First-principles data

| Crystal | Symmetry | Case | Functional | Work function [eV] |
|---|---|---|---|---|
| tetragonal Ac5AgS4 | P4/mmm | (112)-oriented surface | r²SCAN+rVV10 | 2.35 |
| Sm2TaC2N | P-3m1 | (11-23) surface | r2SCAN | 2.18 |
| NiCu2N | P4/mmm | (111) surface | r2SCAN | 5.75 |
| ScFe2Sn | I4/mmm | (112) surface | r2SCAN | 4.07 |
| Pd2Cd2Al | I4/mmm | (001) surface | r2SCAN | 4.01 |
| TiIrGa5 | P4/mmm | (112) surface | r2SCAN | 4.64 |
| monoclinic NiRuTe4 | P21/c | (001)-oriented surface | r²SCAN+rVV10 | 4.57 |
| orthorhombic LaTi3VN5 | Pmmn | (001)-oriented surface | r2SCAN | 1.90 |
| trigonal RhZr2Te6 | P-3m1 | (0001)-oriented surface | r2SCAN | 4.98 |
| orthorhombic Hf2ZrAlN | Cmcm | (010)-oriented surface | r2SCAN | 4.73 |
| monoclinic PtIn | C2/m | (11-1)-oriented surface | r2SCAN | 4.34 |
| FeIr4 | I4/m | (120) surface | r2SCAN | 4.76 |
| trigonal TaPt2 | P-3m1 | (0001)-oriented surface | r2SCAN | 5.90 |
| Ba3Pt7Au8 | Cmmm | (112) surface | r2SCAN | 4.17 |
| tetragonal Sc2Ru | I4/mmm | (001)-oriented surface | r2SCAN | 3.13 |
| rhombohedral ScGe4Te2 | R-3m | (0001)-oriented surface | r2SCAN | 5.56 |
| Na3Li4SrAg2Mg2Te8 | C2/m | (201) surface | r2SCAN | 4.71 |
| B2 TiCo | - | (110)-oriented surface | r2SCAN | 4.17 |
| CaBe2Ge2-type PrNi2As2 | - | (111)-oriented surface, nonmagnetic calculation | r2SCAN | 4.10 |
| tetragonal FeIr8 | I4/mmm | (211)-oriented surface | r2SCAN | 4.98 |
| AcCuAs2 | P21/m | (112) surface | r²SCAN+rVV10 | 3.67 |
| hexagonal CsHf3Te3 | P63/m | (10-10)-oriented surface | r²SCAN+rVV10 | 3.21 |
| orthorhombic Sc2Ta3Ge4 | Pnma | (121)-oriented surface | r2SCAN | 4.40 |
| Mn2TaSe6 | C2/m | (20-1) surface | r²SCAN+rVV10 | 5.18 |